Q: What does HSE06 hybrid DFT give for PbTa₇O₉ (P4/mmm, #123)?
A: The volume per atom is 12.6 Å³ per atom.

Q: What does GGA-PBEsol give for Nb₅Cd (Cmmm, #65)?
A: The volume per atom is 17.8 Å³ per atom.

Q: What does HSE06 hybrid DFT give for Ba2BiBr (R-3m) (-1% biaxial strain in the (0001) plane)?
A: The out-of-plane strain normal to (0001) is 1.124 %.

Task: estimate the HSE06 hybrid DFT result for La₄ScSbSe₂ (P2/m, #10).
Answer: density of states within about 0.2 eV of the Fermi energy 0.531 states/eV per atom

Task: estimate the r2SCAN meta-GGA result for Zr₆FeMg₅ (Immm, #71).
Answer: density of states within about 0.4 eV of the Fermi energy 0.762 states/eV per atom

Q: What does DD-r²SCANH give for C₅H₈F₄N₂O (C2/c, #15) ((001) in-plane biaxial strain of +0.75%)?
A: The theoretical E_g (direct) is 9.440 eV.

Q: What does PBEsol+DMFT give for Fe₃Sn₄ (C2/m, #12)?
A: The largest lasting magnetic moment of any d shell in the paramagnetic regime is 1.314 μB, the largest unscreened (instantaneous) d-shell local moment is 2.091 μB and the mass enhancement m*/m is 2.960.

Task: estimate the EAM (force field) result for Pt₂Al₃ (P3̄m1, #164).
Answer: volume per atom 16.4 Å³ per atom